Simulation summary

compound; symmetry; system; functional; result
intermetallic TaCd₁₂; Im-3; -; AM05; density of states within about 0.4 eV of the Fermi energy 0.418 states/eV per atom
intermetallic Sr₂AuHg₃; Imm2; -; r2SCAN meta-GGA; formation energy -0.61 eV/atom
FeCSi; C2/m; spins ferromagnetic; HSE06 hybrid DFT; magnetic moment 0.30 μ_B/atom
intermetallic IrRhNiAg; Cmm2; -; HSE06 hybrid DFT; "density of states within about 0.2 eV of the Fermi energy 0.460 states/eV per atom; spin polarisation in the vicinity of the Fermi level -23.70 %; largest local magnetic moment (spin contribution) 1.275 μB"
skippenite (Bi₂Se₂Te); -; +4.5% biaxial strain in the (11-20) plane; vdW-DF-cx; harmonic mean of the directional hole effective masses 0.536 mₑ
zirconium nickel silicide (ZrNi₂Si₂); I4/mmm; +6.75% shear strain between [100] and [001]; HSE06 hybrid DFT; calculated band gap 0.00 eV
intermetallic Ru₂CoNi₂Al₃; R3m; -; PET-OMat-S (machine-learned potential); frequency of the lowest Γ-point optical mode (negative values denote imaginary frequencies) 118.5 1/cm
S3 Se5 Sn3 Zr1; Cm; -; MACE-MPA-0+D3(BJ) (machine-learned potential); V/N 24.3 Å3/atom
intermetallic Ba₄RhAu; C2/m; -; r2SCAN meta-GGA; mean bond length between the Rh site and its 6 nearest neighbours 3.078 Å
As3 Ga4 In3 N4; R3m; -; DFT (PBEsol); formation energy -0.02 eV/atom
sodium lithium sulfide (Na₃LiS₄); Amm2; -; DFT (PBEsol); harmonic mean of the directional hole effective masses 2.299 mₑ
Pt3 S1 Se3 Te2; Cm; -; vdW-DF-C09; calculated band gap 0.00 eV